Calculated properties

the gas-phase dissociative ionization e⁻ + Hacnac → CH3C(O)CHC(CH3)NH + CH3⁺ + 2 e⁻, parent molecule: 4-methylamino-3-penten-2-one
functional: CCSD(T)//ωB97X-D3(BJ)
thermochemical threshold at 0 K: 13.11 eV

hydroxylated m-ZrO2(-111) slab carrying 4.5 bridging OH per nm², reaction O-H* + MoO2Br2 → O-MoO2Br* + HBr, A = 1.33 nm² per cell
functional: HSE06-D3(BJ)//r²SCAN+rVV10
remark: r2SCAN+rVV10 missed its lab check on barriers; includes a rearrangement of the surface; the adsorbed molecule has a nearly broken bond
activation barrier from the adsorbed state: 0.66 eV

beta-Si3N4, defect pair of a substitutional B impurity at the Si site and a substitutional C impurity at the Si site (B(Si)–C(Si)), charge 0, spin 1/2, about C1 symmetry, nucleus: Si with 4 N at 1.72 to 1.73 Å, 1.72 Å from the atom with the most spin, the higher in isotropic coupling's size of 2 such
functional: HSE06
spin density integrated over the atom's Voronoi cell: 0.008 electrons
s-orbital spin population in the atom's PAW sphere: -0.004 electrons
p-orbital spin population in the atom's PAW sphere: -0.006 electrons
integrated d spin density inside the atomic PAW sphere: 0.009 electrons

gas-phase dissociative electron attachment e⁻ + MgCpH → MgCp⁻ + H
functional: r²SCAN-D4//ωB97X-D3(BJ)
remark: not checked against measurements
thermochemical threshold at 0 K: 2.16 eV